Relaxed structures from a DFT study of interstitial H at the 1/2⟨110⟩ 60° dislocation in Au (Fm-3m)

They can include metastable forms and reference structures, such as a clean host or a free molecule. Learned potentials proposed many of the starting structures, and made any amorphous part.

The defect in the dipole's cell (Au630H), relaxed in PBEsol with the first 429 atoms held:
631
Lattice="43.9403 0 -0.7218 1.2405 28.2963 0.7132 0 0 8.6613" pbc="T T T"
Au 25.762 1.048 -0.359
Au 20.598 1.246 -0.286
Au 27.482 3.318 -0.309
Au 32.586 3.256 -0.284
Au 22.343 3.484 -0.265
Au 42.462 10.467 -0.264
Au 29.203 5.614 -0.243
Au 34.266 5.583 -0.192
Au 24.117 5.735 -0.234
Au 30.933 7.942 -0.177
Au 25.957 8.037 -0.189
Au 40.888 8.031 -0.162
Au 37.557 10.347 -0.157
Au 39.33 5.637 -0.109
Au 35.922 7.942 -0.146
Au 32.637 10.303 -0.128
Au 27.719 10.375 -0.126
Au 29.42 12.727 -0.066
Au 34.316 12.698 -0.105
Au 24.541 12.894 -0.036
Au 31.095 15.093 -0.016
Au 26.217 15.231 0.034
Au 21.354 15.452 0.074
Au 27.898 17.572 0.098
Au 23.052 17.79 0.144
Au 29.639 19.94 0.145
Au 24.841 20.127 0.2
Au 19.93 20.302 0.224
Au 26.924 22.434 0.218
Au 28.719 24.678 0.228
Au 3.418 10.666 0.269
Au 21.758 22.606 0.272
Au 23.527 24.86 0.304
Au 30.442 26.945 0.264
Au 25.272 27.098 0.326
Au 1.867 8.208 0.388
Au 20.11 27.293 0.397
Au 0.494 5.775 0.713
Au 4.097 3.591 0.917
Au 28.332 0.979 1.065
Au 23.183 1.144 1.118
Au 7.662 1.351 1.085
Au 30.035 3.273 1.136
Au 18.012 1.334 1.193
Au 12.848 1.4 1.218
Au 24.919 3.391 1.15
Au 19.751 3.582 1.217
Au 31.735 5.588 1.218
Au 26.666 5.664 1.198
Au 21.545 5.822 1.233
Au 5.761 5.899 1.224
Au 43.357 8.107 1.224
Au 40.011 10.398 1.245
Au 9.334 3.659 1.262
Au 14.542 3.7 1.284
Au 36.798 5.597 1.295
Au 16.305 5.97 1.303
Au 33.429 7.931 1.283
Au 28.44 7.978 1.257
Au 38.409 7.977 1.301
Au 23.492 8.119 1.263
Au 18.646 8.322 1.307
Au 30.175 10.324 1.317
Au 35.1 10.313 1.308
Au 25.274 10.454 1.323
Au 41.872 5.698 1.374
Au 11.007 5.981 1.366
Au 9.122 8.33 1.445
Au 13.89 8.419 1.369
Au 20.42 10.669 1.357
Au 15.572 10.831 1.417
Au 31.869 12.694 1.362
Au 26.977 12.796 1.392
Au 22.11 13.006 1.426
Au 10.721 10.801 1.496
Au 12.356 13.234 1.533
Au 17.24 13.196 1.471
Au 28.654 15.142 1.455
Au 23.786 15.341 1.499
Au 18.917 15.545 1.533
Au 30.323 17.503 1.51
Au 5.866 10.718 1.619
Au 7.485 13.149 1.627
Au 9.132 15.587 1.625
Au 14.023 15.634 1.564
Au 25.477 17.678 1.568
Au 20.619 17.889 1.6
Au 10.79 18.008 1.618
Au 15.715 18.008 1.606
Au 27.253 20.022 1.619
Au 12.456 20.394 1.639
Au 9.081 22.722 1.625
Au 4.296 8.295 1.67
Au 22.399 20.224 1.661
Au 17.445 20.357 1.665
Au 24.326 22.521 1.693
Au 14.144 22.739 1.703
Au 19.211 22.674 1.725
Au 26.117 24.762 1.71
Au 10.732 25.063 1.705
Au 27.858 27.006 1.732
Au 0.971 10.565 1.813
Au 20.953 24.951 1.775
Au 15.841 25.058 1.786
Au 22.688 27.201 1.808
Au 12.407 27.382 1.825
Au 17.54 27.356 1.858
Au 3.093 5.848 2.314
Au 5.052 1.319 2.366
Au 25.762 1.048 2.528
Au 20.598 1.246 2.601
Au 10.262 1.38 2.627
Au 27.482 3.318 2.578
Au 32.586 3.256 2.603
Au 22.343 3.484 2.622
Au 6.723 3.623 2.591
Au 29.203 5.614 2.644
Au 42.462 10.467 2.623
Au 15.429 1.388 2.66
Au 11.938 3.695 2.737
Au 17.148 3.66 2.698
Au 34.266 5.583 2.695
Au 24.117 5.735 2.653
Au 18.942 5.908 2.709
Au 30.933 7.942 2.711
Au 35.922 7.942 2.741
Au 25.957 8.037 2.698
Au 40.888 8.031 2.725
Au 21.054 8.219 2.725
Au 37.557 10.347 2.73
Au 39.33 5.637 2.779
Au 8.383 5.939 2.796
Au 13.651 5.997 2.784
Au 11.514 8.386 2.846
Au 16.263 8.397 2.781
Au 32.637 10.303 2.759
Au 27.719 10.375 2.761
Au 22.843 10.556 2.78
Au 17.998 10.77 2.828
Au 29.42 12.727 2.821
Au 34.316 12.698 2.782
Au 13.146 10.839 2.897
Au 24.541 12.894 2.851
Au 19.678 13.114 2.891
Au 14.798 13.238 2.943
Au 31.095 15.093 2.871
Au 26.217 15.231 2.922
Au 6.713 8.3 2.967
Au 8.297 10.752 2.992
Au 9.92 13.196 3.019
Au 21.354 15.452 2.961
Au 11.576 15.624 3.033
Au 16.472 15.608 2.99
Au 27.898 17.572 2.985
Au 23.052 17.79 3.031
Au 18.173 17.963 3.049
Au 29.639 19.94 3.032
Au 5.044 13.1 3.134
Au 6.69 15.538 3.118
Au 8.333 17.971 3.086
Au 13.252 18.023 3.052
Au 24.841 20.127 3.087
Au 19.93 20.302 3.111
Au 9.963 20.378 3.069
Au 14.952 20.387 3.098
Au 26.924 22.434 3.105
Au 11.613 22.74 3.112
Au 28.719 24.678 3.115
Au 3.418 10.666 3.156
Au 21.758 22.606 3.159
Au 16.676 22.719 3.165
Au 23.527 24.86 3.191
Au 18.393 25.019 3.232
Au 13.289 25.069 3.204
Au 30.442 26.945 3.151
Au 25.272 27.098 3.213
Au 9.827 27.364 3.191
Au 1.867 8.208 3.275
Au 20.11 27.293 3.284
Au 14.975 27.384 3.3
Au 0.494 5.775 3.6
Au 4.097 3.591 3.804
Au 28.332 0.979 3.952
Au 23.183 1.144 4.005
Au 7.662 1.351 3.972
Au 30.035 3.273 4.023
Au 24.919 3.391 4.037
Au 18.012 1.334 4.08
Au 12.848 1.4 4.105
Au 19.751 3.582 4.104
Au 9.334 3.659 4.149
Au 31.735 5.588 4.105
Au 26.666 5.664 4.085
Au 21.545 5.822 4.12
Au 5.761 5.899 4.111
Au 28.44 7.978 4.144
Au 43.357 8.107 4.111
Au 40.011 10.398 4.132
Au 14.542 3.7 4.171
Au 36.798 5.597 4.182
Au 16.305 5.97 4.191
Au 33.429 7.931 4.17
Au 38.409 7.977 4.188
Au 23.492 8.119 4.15
Au 18.646 8.322 4.194
Au 30.175 10.324 4.204
Au 35.1 10.313 4.195
Au 25.274 10.454 4.21
Au 20.42 10.669 4.245
Au 31.869 12.694 4.249
Au 41.872 5.698 4.261
Au 11.007 5.981 4.253
Au 9.122 8.33 4.332
Au 13.89 8.419 4.257
Au 15.572 10.831 4.304
Au 26.977 12.796 4.279
Au 22.11 13.006 4.313
Au 28.654 15.142 4.342
Au 10.721 10.801 4.383
Au 12.356 13.234 4.42
Au 17.24 13.196 4.358
Au 23.786 15.341 4.386
Au 18.917 15.545 4.42
Au 30.323 17.503 4.398
Au 5.866 10.718 4.506
Au 7.485 13.149 4.514
Au 9.132 15.587 4.512
Au 14.023 15.634 4.451
Au 25.477 17.678 4.455
Au 20.619 17.889 4.487
Au 10.79 18.008 4.505
Au 15.715 18.008 4.493
Au 27.253 20.022 4.506
Au 22.399 20.224 4.548
Au 12.456 20.394 4.526
Au 9.081 22.722 4.512
Au 4.296 8.295 4.557
Au 17.445 20.357 4.552
Au 24.326 22.521 4.58
Au 14.144 22.739 4.59
Au 19.211 22.674 4.612
Au 26.117 24.762 4.597
Au 10.732 25.063 4.592
Au 27.858 27.006 4.62
Au 0.971 10.565 4.7
Au 20.953 24.951 4.662
Au 15.841 25.058 4.673
Au 22.688 27.201 4.695
Au 12.407 27.382 4.712
Au 17.54 27.356 4.746
Au 3.093 5.848 5.201
Au 5.052 1.319 5.253
Au 25.762 1.048 5.415
Au 20.598 1.246 5.488
Au 10.262 1.38 5.514
Au 15.429 1.388 5.547
Au 27.482 3.318 5.465
Au 32.586 3.256 5.49
Au 22.343 3.484 5.51
Au 6.723 3.623 5.478
Au 29.203 5.614 5.531
Au 24.117 5.735 5.54
Au 42.462 10.467 5.51
Au 11.938 3.695 5.624
Au 17.148 3.66 5.586
Au 34.266 5.583 5.582
Au 18.942 5.908 5.596
Au 30.933 7.942 5.598
Au 35.922 7.942 5.628
Au 25.957 8.037 5.586
Au 40.888 8.031 5.612
Au 21.054 8.219 5.612
Au 32.637 10.303 5.647
Au 37.557 10.347 5.617
Au 27.719 10.375 5.648
Au 39.33 5.637 5.666
Au 8.383 5.94 5.683
Au 13.651 5.997 5.671
Au 11.514 8.386 5.733
Au 16.263 8.397 5.668
Au 22.843 10.556 5.667
Au 17.998 10.77 5.715
Au 29.42 12.727 5.709
Au 34.316 12.698 5.669
Au 24.541 12.894 5.738
Au 13.145 10.839 5.784
Au 19.678 13.114 5.778
Au 14.798 13.238 5.83
Au 31.095 15.093 5.758
Au 26.217 15.231 5.809
Au 21.354 15.452 5.848
Au 6.713 8.3 5.855
Au 8.297 10.752 5.879
Au 9.92 13.196 5.906
Au 11.576 15.624 5.92
Au 16.472 15.608 5.877
Au 27.898 17.572 5.872
Au 23.052 17.79 5.918
Au 13.252 18.023 5.939
Au 18.173 17.963 5.936
Au 29.639 19.94 5.92
Au 3.418 10.666 6.043
Au 5.044 13.1 6.021
Au 6.69 15.538 6.005
Au 8.333 17.971 5.973
Au 24.841 20.127 5.974
Au 19.93 20.302 5.998
Au 9.963 20.378 5.956
Au 14.952 20.387 5.985
Au 26.924 22.434 5.992
Au 21.758 22.606 6.046
Au 11.613 22.74 5.999
Au 28.719 24.678 6.002
Au 30.442 26.945 6.038
Au 16.676 22.719 6.052
Au 23.527 24.86 6.078
Au 18.393 25.019 6.119
Au 13.289 25.069 6.091
Au 25.272 27.098 6.1
Au 9.827 27.364 6.078
Au 1.867 8.208 6.162
Au 20.11 27.293 6.171
Au 14.975 27.384 6.187
Au 0.494 5.775 6.487
Au 4.097 3.591 6.692
Au 28.332 0.979 6.839
Au 23.183 1.144 6.893
Au 7.662 1.351 6.859
Au 30.035 3.273 6.91
Au 24.919 3.391 6.925
Au 18.012 1.334 6.968
Au 12.848 1.4 6.992
Au 19.751 3.582 6.991
Au 9.334 3.659 7.037
Au 31.735 5.588 6.992
Au 26.666 5.664 6.973
Au 21.545 5.822 7.007
Au 5.761 5.899 6.998
Au 28.44 7.978 7.031
Au 23.492 8.119 7.038
Au 43.357 8.107 6.999
Au 40.011 10.398 7.019
Au 14.542 3.7 7.058
Au 36.798 5.597 7.069
Au 41.872 5.698 7.149
Au 11.007 5.981 7.14
Au 16.305 5.97 7.078
Au 33.429 7.931 7.057
Au 38.409 7.977 7.075
Au 18.646 8.322 7.081
Au 13.89 8.419 7.144
Au 30.175 10.324 7.091
Au 35.1 10.313 7.083
Au 25.274 10.454 7.098
Au 20.42 10.669 7.131
Au 31.869 12.694 7.136
Au 9.122 8.33 7.219
Au 15.572 10.831 7.191
Au 26.977 12.796 7.167
Au 22.11 13.006 7.2
Au 17.24 13.196 7.245
Au 28.654 15.142 7.23
Au 10.721 10.801 7.27
Au 12.356 13.234 7.307
Au 23.786 15.341 7.274
Au 18.917 15.545 7.307
Au 14.023 15.634 7.338
Au 30.323 17.503 7.285
Au 25.477 17.678 7.343
Au 4.296 8.295 7.444
Au 5.866 10.718 7.393
Au 7.485 13.149 7.402
Au 9.132 15.587 7.399
Au 20.619 17.889 7.374
Au 10.79 18.008 7.392
Au 15.715 18.008 7.38
Au 27.253 20.022 7.394
Au 22.399 20.224 7.435
Au 12.456 20.394 7.413
Au 17.445 20.357 7.439
Au 9.081 22.722 7.399
Au 24.326 22.521 7.468
Au 14.144 22.739 7.477
Au 19.211 22.674 7.499
Au 26.117 24.762 7.485
Au 20.953 24.951 7.549
Au 10.732 25.063 7.479
Au 27.858 27.006 7.507
Au 0.971 10.565 7.586
Au 15.841 25.058 7.56
Au 22.688 27.201 7.582
Au 12.407 27.382 7.599
Au 17.54 27.356 7.633
Au 5.052 1.319 8.14
Au 3.093 5.848 8.088
Au 10.262 1.38 8.401
Au 15.429 1.388 8.434
Au 6.723 3.623 8.365
Au 11.938 3.695 8.511
Au 17.148 3.66 8.472
Au 18.942 5.908 8.483
Au 21.054 8.219 8.499
Au 8.383 5.939 8.569
Au 13.651 5.997 8.558
Au 11.514 8.386 8.62
Au 16.263 8.397 8.555
Au 22.843 10.556 8.554
Au 17.998 10.77 8.602
Au 6.713 8.3 8.741
Au 13.146 10.839 8.671
Au 19.678 13.114 8.665
Au 14.798 13.238 8.717
Au 8.297 10.752 8.766
Au 9.92 13.196 8.793
Au 11.576 15.624 8.807
Au 16.472 15.608 8.764
Au 13.252 18.023 8.826
Au 18.173 17.963 8.823
Au 9.963 20.378 8.843
Au 5.044 13.1 8.908
Au 6.69 15.538 8.892
Au 8.333 17.971 8.86
Au 14.952 20.387 8.872
Au 11.613 22.74 8.886
Au 16.676 22.719 8.939
Au 18.393 25.019 9.006
Au 13.289 25.069 8.977
Au 9.827 27.364 8.965
Au 14.975 27.384 9.074
Au 30.896 0.946 -0.38
Au 36.043 0.963 -0.28
Au 44.095 12.922 -0.323
Au 39.203 12.776 -0.187
Au 40.849 15.208 -0.205
Au 42.474 17.64 -0.231
Au 37.711 3.276 -0.144
Au 35.972 15.117 -0.091
Au 37.591 17.556 -0.067
Au 41.216 1.046 -0.049
Au 42.84 3.411 -0.021
Au 32.748 17.484 0.029
Au 39.175 20.007 -0.045
Au 34.384 19.929 0.077
Au 32.198 22.332 0.143
Au 37.451 22.376 0.106
H 41.092 22.339 0.204
Au 33.923 24.63 0.182
Au 39.124 24.702 0.287
Au 35.603 26.945 0.282
Au 40.824 26.976 0.588
Au 42.893 22.459 0.742
Au 44.418 24.83 0.733
Au 2.458 1.245 0.807
Au 33.464 0.946 1.089
Au 35.144 3.263 1.212
Au 41.648 12.835 1.194
Au 43.296 15.283 1.163
Au 38.64 0.974 1.304
Au 36.761 12.73 1.304
Au 38.409 15.164 1.301
Au 40.024 17.59 1.306
Au 41.593 19.988 1.271
Au 40.27 3.331 1.366
Au 33.535 15.088 1.394
Au 35.172 17.513 1.43
Au 43.803 1.143 1.456
Au 36.772 19.981 1.475
Au 2.078 27.183 1.48
Au 32.011 19.907 1.555
Au 7.478 20.338 1.627
Au 34.836 22.34 1.557
Au 29.552 22.365 1.624
Au 4.024 22.617 1.563
Au 31.323 24.631 1.641
Au 36.524 24.662 1.642
Au 5.614 24.987 1.565
Au 7.241 27.336 1.634
Au 4.245 15.476 1.735
Au 5.878 17.916 1.685
Au 2.533 20.205 1.711
Au 40.044 22.421 1.691
Au 33.021 26.928 1.701
Au 2.599 13.027 1.763
Au 0.979 17.749 1.84
Au 38.199 26.977 1.814
Au 41.795 24.708 2.072
Au 43.417 27.074 2.139
Au 1.486 3.503 2.221
Au 30.897 0.945 2.507
Au 44.023 20.107 2.547
Au 36.043 0.966 2.606
Au 44.095 12.921 2.563
Au 37.711 3.277 2.742
Au 39.203 12.776 2.7
Au 40.849 15.209 2.682
Au 42.476 17.633 2.663
Au 41.218 1.045 2.839
Au 35.973 15.118 2.796
Au 37.593 17.556 2.82
Au 42.84 3.41 2.867
Au 32.748 17.484 2.916
Au 39.169 20 2.851
Au 34.383 19.929 2.963
Au 32.201 22.331 3.031
Au 37.456 22.377 2.997
Au 1.475 22.541 2.975
Au 6.555 22.679 3.034
Au 3.049 24.91 2.958
Au 4.658 27.271 2.988
Au 5.001 20.281 3.095
Au 33.924 24.63 3.069
Au 8.171 25.04 3.073
Au 3.427 17.845 3.195
Au 39.125 24.714 3.181
Au 35.603 26.947 3.167
Au 1.8 15.389 3.252
Au 40.823 26.984 3.474
Au 42.83 22.458 3.618
Au 44.399 24.815 3.623
Au 2.455 1.242 3.694
Au 33.465 0.945 3.976
Au 35.144 3.262 4.1
Au 41.648 12.836 4.082
Au 43.298 15.277 4.051
Au 41.587 20.015 4.147
Au 38.639 0.977 4.192
Au 36.76 12.729 4.191
Au 38.409 15.162 4.189
Au 40.025 17.59 4.196
Au 43.801 1.14 4.343
Au 40.271 3.33 4.254
Au 33.535 15.087 4.281
Au 35.171 17.512 4.317
Au 32.011 19.906 4.443
Au 36.766 19.98 4.365
Au 34.846 22.339 4.441
Au 4.021 22.616 4.448
Au 2.068 27.176 4.367
Au 7.479 20.338 4.514
Au 29.551 22.364 4.511
Au 40.081 22.421 4.511
Au 31.322 24.631 4.528
Au 36.516 24.667 4.53
Au 5.611 24.986 4.453
Au 7.239 27.336 4.521
Au 4.245 15.475 4.622
Au 5.879 17.916 4.572
Au 2.534 20.204 4.598
Au 33.021 26.928 4.588
Au 2.599 13.026 4.651
Au 0.981 17.751 4.726
Au 38.193 26.983 4.7
Au 41.773 24.7 4.951
Au 43.411 27.066 5.026
Au 1.486 3.502 5.108
Au 30.897 0.946 5.394
Au 44.02 20.11 5.43
Au 36.043 0.964 5.495
Au 44.095 12.922 5.452
Au 42.477 17.636 5.54
Au 37.711 3.277 5.63
Au 39.203 12.776 5.588
Au 40.85 15.209 5.57
Au 41.217 1.044 5.725
Au 35.973 15.119 5.683
Au 37.595 17.562 5.706
Au 39.173 20.016 5.73
Au 42.84 3.41 5.753
Au 32.748 17.484 5.804
Au 3.044 24.908 5.844
Au 34.382 19.93 5.852
Au 32.2 22.331 5.915
Au 37.454 22.38 5.882
Au 1.477 22.538 5.859
Au 6.553 22.678 5.921
Au 4.655 27.269 5.875
Au 5.002 20.28 5.981
Au 33.92 24.63 5.956
Au 8.172 25.04 5.959
Au 1.8 15.389 6.138
Au 3.428 17.844 6.082
Au 39.114 24.716 6.058
Au 35.601 26.947 6.058
Au 40.818 26.985 6.358
Au 42.834 22.459 6.485
Au 44.404 24.814 6.509
Au 2.456 1.242 6.581
Au 33.464 0.945 6.864
Au 43.296 15.283 6.939
Au 35.144 3.262 6.987
Au 41.649 12.834 6.968
Au 41.592 19.996 7.024
Au 38.641 0.975 7.081
Au 40.271 3.33 7.141
Au 36.761 12.73 7.078
Au 38.409 15.165 7.075
Au 40.024 17.592 7.081
Au 43.803 1.144 7.23
Au 33.536 15.088 7.168
Au 35.172 17.513 7.203
Au 32.011 19.907 7.33
Au 36.77 19.983 7.251
Au 34.833 22.339 7.329
Au 40.057 22.418 7.333
Au 4.023 22.616 7.337
Au 5.614 24.986 7.338
Au 2.069 27.177 7.254
Au 7.478 20.338 7.402
Au 29.552 22.365 7.398
Au 31.322 24.631 7.415
Au 36.519 24.664 7.417
Au 7.24 27.336 7.407
Au 2.599 13.027 7.538
Au 4.245 15.476 7.51
Au 5.879 17.916 7.46
Au 2.534 20.202 7.483
Au 33.02 26.928 7.475
Au 0.98 17.747 7.611
Au 38.198 26.978 7.59
Au 41.796 24.725 7.823
Au 43.42 27.077 7.913
Au 1.486 3.503 7.995
Au 44.023 20.1 8.312
Au 1.482 22.539 8.742
Au 3.053 24.911 8.731
Au 6.555 22.679 8.808
Au 8.172 25.04 8.847
Au 4.661 27.272 8.761
Au 5.001 20.281 8.869
Au 1.8 15.389 9.026
Au 3.426 17.845 8.969
